Formula  Symmetry  System  Theory  Remark  Result  expt.
Co₄P₄SeS₃  R3  under biaxial strain of +1.2% in the (101̄0) plane  DFT-r2SCAN  -  cell length c 9.525 Å; density 5.378 g cm⁻³; average nearest-neighbor distance ⟨dNN⟩ 2.205 Å; smallest first-neighbour distance of cobalt 2.215 Å; distance from cobalt to the furthest atom in its first coordination sphere 2.346 Å; out-of-plane strain ε⊥ for the (101̄0) orientation -0.516 %  -
PbSnO3  R3m  -  DFT-r2SCAN  doubtful: two programs disagree under PBEsol  cell length c 7.143 Å  -
NiAs-type BaO  -  under biaxial strain of -1% in the (101̄0) plane  DFT-r2SCAN  -  cell length c 6.549 Å; density 6.272 g cm⁻³; average nearest-neighbor distance ⟨dNN⟩ 2.721 Å; smallest first-neighbour distance of oxygen 2.721 Å; distance from oxygen to the furthest atom in its first coordination sphere 2.747 Å; out-of-plane strain ε⊥ for the (101̄0) orientation 0.896 %  unstrained BaO (cubic, Fm-3m): density 5.992 g/cm³ (single crystal, 298 K)
Ba2AuIn3  Cm  at 8 GPa  DFT-r2SCAN  doubtful: two programs disagree under PBEsol  cell length c 8.253 Å  -